Within PBEsol on r²SCAN+rVV10 geometries, a Pca2_1 Hf0.5Zr0.5O2 (010) slab in vacuum (2 cation layers) (polar axis along c, alternating Hf and Zr planes, 2 H2O adsorbed per 27 Å² surface cell on each side) (remark: not checked against measurements) is found to have an energy measured from the monoclinic (P21/c) bulk and a reservoir of free H2O at 0 K of -88.2 meV per cation.
Within r²SCAN+rVV10, a free-standing (001) slab of tetragonal (P42/nmc) HfO2 with 6 cation layers (Miller indices referred to a 3.6 × 3.6 × 5.2 Å cell, 4 H2O adsorbed per 25 Å² surface cell on each side) (remark: not checked against measurements; it may have no barrier to the lower form; only metastable) is found to have an energy measured from the monoclinic (P21/c) bulk and a reservoir of free H2O at 0 K of -109.5 meV per cation and an E_rel with respect to the lowest minimum located for this film of 134 meV per cation.